Computed values

the reaction CH3NHCCH2* → CH2CNHCH2* + H* on Rh(111)
functional: rev-vdW-DF2
remark: this method missed its lab check
Ea from the adsorbed reactant: 0.71 eV

gas-phase dissociative electron attachment e⁻ + Cu(acac)(PF3) → Cu(PF3)⁻ + acac, acac: acetylacetonato
functional: PBE0-D3(BJ)//ωB97X-D3(BJ)
remark: not checked against measurements
Eth (thermochemical, 0 K): 3.02 eV

amorphous multicomponent oxide with In, Ga and Zn cations in a mole ratio of 1:3:6, O atom (neighbours Zn at 1.86 Å (which has 4 O), Zn at 1.90 Å (4 O), Zn at 1.92 Å (4 O)), pristine, quenched model 1, 1 eV broadening, energies calibrated against the measured ZnO peak
functional: r2SCAN with a full core hole
remark: not checked against measurements; a learned potential made the glass
O K-edge absorption intensity at the top of peak 1 of 3 (as a cross section): 0.88 Mb
absolute height of the 2nd of 3 peaks in the oxygen K-edge absorption spectrum: 0.84 Mb
maximum cross-section of the 3rd of 3 peaks in the O K-edge absorption spectrum: 0.48 Mb

monoclinic HfO2 [P21/c], In on Hf's site next to a vacancy of O, on the O site with 3 Hf neighbours at a mean 2.08 Å, net spin 0 μB at charge -1 and 1 μB at charge -2
functional: r2SCAN + one-dimensional multiphonon theory with HSE06 coupling
remark: one charge would lose its carrier to a band; such values missed their lab check badly, and real capture can be far faster
σn (direct multiphonon, 300 K, q = -1): 1.5e-20 cm²